DFT-r2SCAN gives La₂Ag₃Sn₂ (C2/m, no. 12) a 5s orbital population per Sn atom (occupied states) of 1.5, a barycentre of the filled part of the Sn 5s band referenced to the Fermi energy of -7.34 eV, a 5p orbital population per Sn atom (occupied states) of 3.1 and a barycentre of the filled part of the Sn 5p band referenced to the Fermi energy of -2.15 eV.
r2SCAN+rVV10 predicts that Li₈NpTe₆ (R3̄, no. 148) has a 6d orbital population per Np atom (occupied states) of 2.4, a 5f orbital population per Np atom (occupied states) of 4.0, an occupied Np 5f band centre relative to the VBM of -0.75 eV, a 5s orbital population per Te atom (occupied states) of 1.7, an occupied Te 5s band centre relative to the VBM of -9.78 eV and a 5p orbital population per Te atom (occupied states) of 5.0.
DFT-r2SCAN predicts that Remeika phase Y₃Co₄Ge₁₃ has a 4p orbital population per Ge atom (occupied states) of 2.6 and a barycentre of the filled part of the Ge 4p band referenced to the Fermi energy of -3.71 eV.
DFT-r2SCAN predicts that Ti12CuIn3 (P4/mmm) has a 3d orbital population per Ti atom (occupied states) of 2.9, a barycentre of the filled part of the Ti 3d band referenced to the Fermi energy of -1.36 eV, a 3d orbital population per Cu atom (occupied states) of 9.6, a barycentre of the filled part of the Cu 3d band referenced to the Fermi energy of -3.26 eV, a 5s orbital population per In atom (occupied states) of 1.2 and a barycentre of the filled part of the In 5s band referenced to the Fermi energy of -6.39 eV.
DFT-r2SCAN gives MgPd₃Au₁₂ (P4/mmm, no. 123) a 4d orbital population per Pd atom (occupied states) of 9.5, a barycentre of the filled part of the Pd 4d band referenced to the Fermi energy of -2.04 eV, a 5d orbital population per Au atom (occupied states) of 9.8 and a barycentre of the filled part of the Au 5d band referenced to the Fermi energy of -4.28 eV.
DFT-r2SCAN predicts that TiFe₆Ge₆ (P6/mmm, no. 191) has a 4p orbital population per Ge atom (occupied states) of 3.0 and a barycentre of the filled part of the Ge 4p band referenced to the Fermi energy of -4.08 eV.
DFT-r2SCAN predicts that TiRh₂Cu (P4/mmm, no. 123) has a 3d orbital population per Ti atom (occupied states) of 2.8, a barycentre of the filled part of the Ti 3d band referenced to the Fermi energy of -2.54 eV, a 4d orbital population per Rh atom (occupied states) of 8.4, a barycentre of the filled part of the Rh 4d band referenced to the Fermi energy of -2.61 eV, a 3d orbital population per Cu atom (occupied states) of 9.7 and a barycentre of the filled part of the Cu 3d band referenced to the Fermi energy of -2.81 eV.
r2SCAN+rVV10 gives PbV₂O₆ (C2/m, no. 12) a 2p orbital population per O atom (occupied states) of 4.8 and an occupied O 2p band centre relative to the VBM of -2.70 eV.